Simulation summary

| formula | space group | case | functional | computed energy gap [eV] |
|---|---|---|---|---|
| In2NP | P3m1 | +1.5% biaxial strain in the (0001) plane | HSE06 | 0.0 |
| Rb2LiScCl6 | Fm-3m | - | WC | 3.7 |